DFT results

- interstitial O near the interface of SiO2 on 4H-SiC(11-20), 0.8 Å into the amorphous SiO2 from interface 1, bonded to 2 Si at charge 0, bonded to 2 Si at charge -2: hybrid DFT (HSE06) (remark: one site in one model; includes a wider rearrangement of the stack; its rebonding leaves an atom further out short of a bond; the defect moves or rebonds away from this site; not converged with the cell's size; its depth differs with its charge; this method missed its lab check) effective correlation energy U for defect charge q = -1 -0.25 eV
- interstitial O₂ in an amorphous In–Ga–Zn oxide with atomic ratio In:Ga:Zn = 1:3:2, at the edge of a void, where it stays an S = 1 O₂ molecule at net charge 0, neither O attached to a metal atom: DFT (r2SCAN) (remark: a learned potential made the glass; not checked against measurements, and a related check on crystals missed; one site in one model) effective U of the defect 0.32 eV
- N_O point defect close to the interface of amorphous Al₂O₃ on amorphous InGa₃Zn₂O₈, z = 0.2 Å into a-InGa₃Zn₂O₈ (z = 0 at interface 1), bonding neighbors: 1 Al, 1 Ga, 1 Zn: DFT (r2SCAN) (remark: one site in one model; includes a wider rearrangement of the stack; not converged with the cell's size; the same calculation in HSE06 missed its lab check) effective correlation energy U for defect charge q = +1 -0.56 eV
- H_i near the interfaces of ZrO₂ with a SiO₂ interlayer on Si(001), 0.7 Å into the amorphous SiO2 from interface 1, the upper (001) face of Si against SiO2, bonded to 2 Si at charge +1, bonded to 1 Zr at charge -1: hybrid DFT (HSE06) (remark: one site in one model; its rebonding leaves an atom further out short of a bond; its depth differs with its charge; this method missed its lab check) effective correlation energy U for defect charge q = 0 -1.30 eV
- interstitial O near the interface of monoclinic ZrO2(001) on amorphous SiO2, 2.4 Å into the monoclinic ZrO2 from interface 1, bonded to 1 O at charge +2, bonded to 1 Si + 1 Zr at charge -2: DFT (r2SCAN) (remark: one site in one model; includes a wider rearrangement of the stack; the defect moves or rebonds away from this site; not converged with the cell's size; its depth differs with its charge; the same calculation in HSE06 missed its lab check) effective correlation energy U for defect charge q = +1 -1.86 eV
- V_Ga near the interface of pseudomorphic Al₀.₅Ga₀.₅N on GaN(0001), interface 1 (Ga-polar (0001) GaN vs Al₀.₅Ga₀.₅N), 4.1 Å into Al₀.₅Ga₀.₅N, 4 N nearest neighbours: DFT (r2SCAN) (remark: one site in one model; a broken-symmetry spin state; the same calculation in HSE06 missed its lab check) effective correlation energy U for defect charge q = 0 0.92 eV
- O interstitial near the amorphous ZrO₂/amorphous Al₂O₃ interface, in a-Al₂O₃, 1.5 Å from interface 1, bonded to 1 Al + 3 Zr for q = +2 and 3 Al + 1 Zr for q = -2: hybrid DFT (HSE06) (remark: one site in one model; the defect moves or rebonds away from this site; its depth differs with its charge; this method missed its lab check) effective correlation energy U for defect charge q = +1 -1.02 eV
- a Ga vacancy near the interface of Al2O3 on In0.5Ga0.5As(110), 9.1 Å into the In0.5Ga0.5As from interface 2, the lower (110) face of In0.5Ga0.5As against Al2O3, at a site bonded to 4 As: hybrid DFT (HSE06) (remark: one site in one model; the defect moves or rebonds away from this site; this method missed its lab check) effective correlation energy U for defect charge q = +2 -0.58 eV, effective correlation energy U for defect charge q = +1 1.30 eV, effective correlation energy U for defect charge q = 0 -0.24 eV, effective correlation energy U for defect charge q = -1 -0.34 eV
- V_O near the Al₂O₃/GaAs(001) interface (Ga-terminated GaAs), 0.1 Å into the amorphous Al2O3 from interface 2, the lower cation-terminated (001) face of GaAs against Al2O3, at a site bonded to 1 Al + 2 Ga: TASK (remark: one site in one model; a lower structure may be missing; the same calculation in HSE06 missed its lab check) effective correlation energy U for defect charge q = +1 -0.91 eV
- N vacancy near the interface of a Si₃N₄ layer on the polar faces of GaN, interface 2 between GaN (N face, (0001̄)) and amorphous Si₃N₄, 2.2 Å into the Si₃N₄, 3 Si nearest neighbours: TASK (remark: one site in one model; not converged with the cell's size; the same calculation in HSE06 missed its lab check) effective correlation energy U for defect charge q = 0 0.63 eV
- interstitial O near the SiO₂/Al₀.₂₅Ga₀.₇₅N interfaces on both polar faces, 0.5 Å into the amorphous SiO2 from interface 2, the N face, (000-1), of Al0.25Ga0.75N against SiO2, bonded to 1 Ga + 1 Si at charge +2, bonded to 1 Ga + 1 Si at charge -2: HISS (remark: one site in one model; the defect moves or rebonds away from this site; its depth differs with its charge; the same calculation in HSE06 missed its lab check) effective correlation energy U for defect charge q = 0 2.67 eV
- an O vacancy near the interface of orthorhombic HfO2(100) on amorphous Al2O3, 0.8 Å into the orthorhombic HfO2 from interface 1, at a site bonded to 1 Al + 2 Hf: hybrid DFT (HSE06) (remark: one site in one model; this method missed its lab check) effective correlation energy U for defect charge q = +1 0.13 eV, effective correlation energy U for defect charge q = 0 0.86 eV, effective correlation energy U for defect charge q = -1 0.07 eV
- In_Hf point defect close to the interface of amorphous HfO₂ on amorphous InGaZnO₄, 1.5 Å from interface 1 in a-HfO₂, coordinated by 6 O: hybrid DFT (HSE06) (remark: one site in one model; includes a wider rearrangement of the stack; involves a charge at which the stack's own anions bond to each other; not converged with the cell's size; this method missed its lab check) effective correlation energy U for defect charge q = 0 -1.60 eV
- interstitial H near the interface of Si3N4 on the polar faces of Al0.25Ga0.75N, 2.0 Å into the amorphous Si3N4 from interface 2, the N face, (000-1), of Al0.25Ga0.75N against Si3N4, bonded to 1 N at charge +1, bonded to 1 N at charge -1: hybrid DFT (HSE06) (remark: one site in one model; includes a wider rearrangement of the stack; the defect moves or rebonds away from this site; the H stays a proton, with its electrons on the stack's own atoms; not converged with the cell's size; this method missed its lab check) effective correlation energy U for defect charge q = 0 -2.26 eV
- interstitial H near the interface of pseudomorphic Al0.25Ga0.75As on GaAs(001), 5.7 Å into the GaAs from interface 1, bonded to 1 As + 1 Ga at charge +1, bonded to 1 Ga at charge -1: hybrid DFT (HSE06) (remark: one site in one model; its depth differs with its charge; this method missed its lab check) effective correlation energy U for defect charge q = 0 -0.87 eV
- interstitial O₂ in amorphous Ga-Zn-O (Ga:Zn = 1:1), adjacent to a void, where the 0 charge state is a spin-triplet O₂ molecule with one O coordinated to Zn at 2.36 Å and the other to no cation: hybrid DFT (HSE06) (remark: a learned potential made the glass; not checked against measurements, and a related check on crystals missed; one site in one model) effective U of the defect 0.26 eV
- single arsenic vacancy near the interface of fully strained In₀.₅Ga₀.₅As on (001)-oriented InP, 9.6 Å into In₀.₅Ga₀.₅As from interface no. 2, site having 2 Ga and 2 In atoms as bonding partners: hybrid DFT (HSE06) (remark: one site in one model; the defect moves or rebonds away from this site; not converged with the cell's size; this method missed its lab check) effective correlation energy U for defect charge q = -2 -0.20 eV
- vacant O site near the boundary between non-crystalline La₂O₃ and non-crystalline HfO₂, 4.9 Å from interface 1 in a-La₂O₃, coordinated by 4 La: HISS (remark: one site in one model; the same calculation in HSE06 missed its lab check) effective correlation energy U for defect charge q = -1 0.19 eV
- O interstitial in amorphous In-Zn-O (In:Zn = 5:1), at a site where it rests at charge 0 as a peroxide ion, with O bonded to In at 2.31 Å, In at 2.36 Å, In at 2.42 Å, and O bonded to Zn at 2.06 Å, In at 2.20 Å, In at 2.39 Å: DFT (r2SCAN) (remark: a learned potential made the glass; not checked against measurements, and a related check on crystals missed; a single hole may be bound too weakly; one site in one model; a lower form of another sort isn't counted) effective U of the defect -0.56 eV
- oxygen interstitial (O_i) in low-density amorphous InGaZnO₄, density 5.53 g/cc, site hosting a peroxo group at defect charge 0, one O having Zn and In neighbors at 1.96 and 2.13 Å respectively, its partner three In at 2.18, 2.24 and 2.33 Å: HISS (remark: a learned potential made the glass; not checked against measurements, and a related check on crystals missed; a single hole may be bound too weakly; one site in one model; includes a lasting rearrangement of the glass) effective U of the defect -0.91 eV